First-principles data

C-type Y$_2$O$_3$, oxygen–hafnium defect pair (O$_\text{i}$–Hf$_\text{Y}$), charge 0, spin 1/2, on the Y site with 6 O at a mean 2.28 Å, about C1 symmetry, nucleus: Y with 7 O at 2.24 to 2.49 Å, 2.29 Å from the atom with the most spin | r²SCAN on HSE06 geometries (remark: this charge is never the stable one; the isotropic part lacks core polarization) | isotropic hyperfine constant a of yttrium-89: 5.71 MHz | axial component b of the ⁸⁹Y hyperfine tensor (where A∥ = a + 2b): -0.70 MHz